At the HSE03 level, the (100) surface of CaCu2GaGe (Imm2) (12.0 Å film) shows a work function of 3.42 eV.
At the DFT (PBEsol) level, neutral V_Cl in cubic Fr2AgBiCl6 (francium silver bismuth chloride) (Fm-3m) (30-atom supercell) shows a calculated largest gap near E_F of 0.903 eV and a calculated energy of the lowest unoccupied state relative to the highest occupied state of 0.170 eV.
According to PBEsol+SOC, As substituting for Mg in MgC2 (P42/mnm) (1 in 16) has a net μ_spin per cell of 0.997 Bohr magnetons, a highest spin moment of any atom of 0.327 Bohr magnetons and a magnitude of the largest atomic orbital magnetic moment of 0.009 Bohr magnetons.
According to SevenNet-l3i5 (machine-learned potential), neutral V_Pt (site 3 of 4) in tetragonal Zr-Ti-Pt compound ZrTi2Pt9 (P4/mmm) (relative to the pure elements, supercell of 24 atoms) has a defect formation energy of 1.94 eV.
According to DFT-LDA, the tetragonal Fe-Ni-Cu compound FeNiCu2(110) surface (P4mm) (slab thickness = 3.5 Å) has a work function of 4.84 eV.
According to BEEF-vdW, Cd_Zn in cubic Mn3ZnC (manganese zinc carbide) (Pm-3m) (substituted fraction x = 1/7) (remark: doubtful: it includes the strain energy of another functional's geometry) has an energy of substitution of 0.62 eV.
According to DFT (PBEsol), a neutral Fe-on-Cr antisite in V4CrFe3 (P4/mmm) (32-atom cell) has an average outward displacement of the defect's nearest neighbors of 0.009 Å and a max. displacement of host atoms of 0.040 Å.
According to r²SCAN-L, neutral Cu_i in tetragonal La-Cu-Zn compound LaCu2Zn2 (I4/mmm) (25-atom supercell) has a DOS near E_F (about ±0.4 eV) of 0.591 states/eV per atom.
At the TPSS level, trigonal Zr2NbMo3N6 (zirconium niobium molybdenum nitride) (P312) shows a DOS near E_F (about ±0.4 eV) of 0.389 states/eV per atom.
According to r2SCAN meta-GGA, the (110) surface of Ga2SiSe (I-42d) (10.0 Å film) has an IP of 5.21 eV.
According to vdW-DF, the tetragonal Mg-Y-Pt compound Mg4YPt2(001) surface (P4_2/mnm) (slab thickness = 6.7 Å) has a work function of 3.22 eV.
At the TPSS level, tetragonal Sr-Mg compound SrMg5 (P4/mmm) (remark: doubtful) shows a DOS near E_F (about ±0.4 eV) of 0.472 states/eV per atom.
According to HSE06 hybrid DFT, neutral Ge_Rh (11-fold site) in hexagonal ZrRh3Ge2 (zirconium rhodium germanide) (P6_3/mmc) (relative to the pure elements, supercell of 36 atoms) (remark: doubtful: it includes the strain energy of another functional's geometry) has a defect formation energy of 2.76 eV.
At the r²SCAN+rVV10 level, tetragonal Sr2MnReSi2 (strontium manganese rhenium silicide) (P-4m2) shows a DOS near E_F (about ±0.4 eV) of 0.608 states/eV per atom, a spin polarization ratio near the Fermi energy of -2.15 % and a highest spin moment of any atom of 3.293 Bohr magnetons.
At the DFT-LDA level, the (010) surface of monoclinic PtPdSi2 (platinum palladium silicide) (P2_1/m) (slab thickness = 3.6 Å) shows a DOS near E_F (about ±0.2 eV) of 0.655 states/eV per atom.
According to r2SCAN meta-GGA, the (100) surface of FeCoNi3 (I4mm) (3.7 Å film) has a mean nearest-neighbor separation of 2.321 Å, a film thickness (nucleus to nucleus) of 2.307 Å and a shortest interatomic distance d_min of 2.184 Å.